crystal & symmetry & system & method & remark & longest O–X distance (X = first-shell neighbor) [Å] \\
\hline
monoclinic WO$_3$ & P2$_1$/c & biaxially strained by +2.4% in the (100) plane, cell otherwise fixed & PBEsol & doubtful: the result may have an error that comes from the set-up or the analysis & 2.043 \\